Computed values

[r2SCAN] Co4Al5Si (cobalt aluminum silicide) (P3m1, no. 156) (remark: the magnetic order is undecided): maximum local magnetic moment = 0.39 Bohr magnetons, saturation magnetic polarisation J_s = 0.10 T, absolute value of the spin polarization at E_F = 24 %, min(E_non-FM) − E_FM = 2 meV per magnetic atom